SCAN+rVV10 gives Cs2Fe2IBr5 (space group Cm) a magnetic moment per atom of 0.80 μB per atom.